DFT results

r2SCAN+rVV10 run on monoclinic NbHfSe₄ in P2/m finished: interband contribution to ε_2 at 0.5 eV = 3.3, interband contribution to ε_2 at 0.75 eV = 6.2, interband contribution to ε_2 at 1 eV = 6.3, interband contribution to ε_2 at 1.25 eV = 9.1, interband contribution to ε_2 at 1.5 eV = 12, interband contribution to ε_2 at 2 eV = 6.3
r2SCAN+rVV10 run on NaCuCl4 in P21/c finished: conduction-band density-of-states effective mass = 3.8 mₑ, electron effective density of states (Nc) at room temperature = 1.9e+20 per cm³, splitting between the lowest and second-lowest conduction bands = 0.17 eV, effective mass (holes) = 3.6 mₑ, effective hole mass for density of states calculations = 6.4 mₑ, valence-band effective DOS at room temperature = 4.1e+20 per cm³
r2SCAN+rVV10 shifted to the HSE06 gap run on trigonal Ga₆Cs₂Ge₃Te₁₄ in P3̄m1 finished: refractive index in the long-wavelength limit = 2.89, ε_∞ = 8.35, refractive index at 589 nm = 3.40, static electronic birefringence = 0.121, optical birefringence at 589 nm = 0.160, E_onset (direct absorption, α = 1/μm) = 1.82 eV
r2SCAN shifted to the HSE06 gap with spin–orbit coupling run on tetragonal GaPbF₅ in I4/m finished: refractive index in the long-wavelength limit = 1.66, ε_∞ = 2.74, refractive index at 589 nm = 1.68, static electronic birefringence = 0.015, optical birefringence at 589 nm = 0.016, Abbe value = 44